DFT results

Q: What does PBEsol+DMFT give for NiPd2Fe4Cu (P4/mmm, #123)?
A: The theoretical band gap Eg is 0.00 eV.

Task: estimate the SOGGA result for CuRuMo2(110) (P4mm, #99) (thickness t = 6.7 Å).
Answer: theoretical band gap Eg 0.00 eV